When tetragonal ordered Mg0.5Zn0.5Se (P-4m2, No. 115) is calculated with r²SCAN+rVV10, the volume is 24 Å3/atom.